the (1 1 0) TaCo2Ga surface (Fm-3m) (6.2 Å film) was studied in HSE06, where its net magnetization equals 0.55 Bohr magnetons per atom.
Within PBEsol, the (001) surface of MnGaGe (I4/mmm) (5.7 Å film) is found to have a net magnetization of 0.70 Bohr magnetons per atom.
The (001) surface of CrBr2 (P42/mnm) (9.4 Å film) was studied in vdW-DF2, where its net magnetization equals 1.33 Bohr magnetons per atom.
Within rMS-RPBEl, Zr2Fe8Si3Ge (Amm2) is found to have a net magnetization of 0.57 Bohr magnetons per atom.
the (0001) Co3Ni surface (P6_3/mmc) (7.9 Å film) was studied in PBEsol, where its net magnetization equals 1.43 Bohr magnetons per atom.
Within HSE06, CrRh2Te4 (C2/m) is found to have a net magnetization of 0.58 Bohr magnetons per atom.
Within PBEsol, a (100)-oriented film of TiPd2Sn (about 8 Å thick ({110} on the underlying tetragonal axes), with Ni for the outermost Pd) is found to have a net magnetization of 0.21 Bohr magnetons per atom.
Within r2SCAN, the (1 1 0) WCr3 surface (Fm-3m) (6.2 Å film) (remark: doubtful) is found to have a net magnetization of 0.31 Bohr magnetons per atom.
Within MS-B86bl, orthorhombic YFO is found to have a net magnetization of 0.56 Bohr magnetons per atom.
Within r2SCAN, the (001) surface of EuMoO4 (I41/a) (8.6 Å film) is found to have a net magnetization of 1.17 Bohr magnetons per atom.
Li2MgCoF6 (R3) was studied in r2SCAN, where its net magnetization equals 0.30 Bohr magnetons per atom.
Within LDA, rocksalt plutonium telluride is found to have a net magnetization of 2.88 Bohr magnetons per atom.
Within sX-LDA, PrAgPb (P6_3mc) (remark: not the ground state) is found to have a net magnetization of 0.68 Bohr magnetons per atom.
Within rVV10, a 2D slab of Ag2MoBr6 (R-3) (2 layers) is found to have a net magnetization of 0.22 Bohr magnetons per atom.
Within optB88-vdW, Tl2ReCl2Br4 (C2/m) (remark: not the ground state) is found to have a net magnetization of 0.33 Bohr magnetons per atom.
Within r²SCAN-L, CrFe2Rh (I4/mmm) (remark: doubtful) is found to have a net magnetization of 0.69 Bohr magnetons per atom.
the (1 0 0) MoMn2B4 surface (Immm) (6.0 Å film) was studied in PBEsol, where its net magnetization equals 0.60 Bohr magnetons per atom.
Within HISS, the (0 0 1) LaCoBC surface (P4/nmm) (7.7 Å film) (remark: doubtful: the cells may be in different spin or electronic states, so their differences needn't come from the stated change) is found to have a net magnetization of 0.24 Bohr magnetons per atom.
Within PBEsol, the (1 0 0) Hf2CrSi2 surface (P4/mbm) (12.8 Å film) is found to have a net magnetization of 0.24 Bohr magnetons per atom.
Within r2SCAN, the (1 0 1) Co2CuAl3 surface (P4/mmm) (5.4 Å film) (remark: doubtful: the cells may be in different spin or electronic states, so their differences needn't come from the stated change) is found to have a net magnetization of 0.36 Bohr magnetons per atom.
Within r²SCAN+rVV10, the (0 0 1) VCr2Pt8 surface (Immm) (17.3 Å film) is found to have a net magnetization of 0.59 Bohr magnetons per atom.
Within HISS, the (1 1 0) Co2Pt surface (I4/mmm) (9.3 Å film) (remark: doubtful: the cells may be in different spin or electronic states, so their differences needn't come from the stated change) is found to have a net magnetization of 1.53 Bohr magnetons per atom.
the (1 0 0) ErOs2Si2 surface (I4/mmm) (6.2 Å film) was studied in r2SCAN, where its net magnetization equals 0.59 Bohr magnetons per atom.
The (0 1 0) surface of Ca2MnO4 (dicalcium manganate) (Pbam) (9.2 Å film) was studied in HSE06, where its net magnetization equals 0.43 Bohr magnetons per atom.